Calculations on Pb$_4$Sc$_2$Y [Immm] with DFT (r2SCAN) (remark: without LO-TO splitting) yield a top zone-centre optical mode of 216 1/cm.